Computed values

compound & space group & case & functional & remark & result \\
\hline
Mn5Al8 & R3m & Si substituting for Al (next to 8 Al and 3 Mn), 1 in 16 & r2SCAN meta-GGA & doubtful & electronic DOS in a window of about ±0.4 eV centered on the Fermi energy 0.535 states/eV per atom; spin polarization near E$_F$ -22.38 %; net μ$_{spin}$ per cell 15.6 μ_B; largest local spin magnetic moment μ$_{spin}$ 2.631 μ_B \\
monoclinic Ba$_2$CoSi$_2$O$_7$ & - & - & r2SCAN+rVV10 & - & largest local spin magnetic moment μ$_{spin}$ 2.553 μ_B \\